r²SCAN gives Cs2 F6 Rb1 Ru1 [Fm-3m] an electron effective mass of 14.00 m_0.